First-principles data

r2SCAN + T-matrix and Boltzmann transport predicts that interstitial Mn in 3C-SiC in F-43m (charge +2, 5 unpaired electrons, no free-carrier scattering, 1e20 defects/cm³, 300 K, relaxation-time approximation) (remark: this method missed its lab check on dopants that give free carriers; the defect's scattering is probably a little low; leaves out scattering by the defect's spin or reorientation; may not be converged in the phonon mesh) has a frequency at which the cumulative κ<sub>L</sub> reaches 50% of its total of 2.1 THz and a phonon mean free path (MFP) at which cumulative κ reaches 50% of the total of 2600 nm.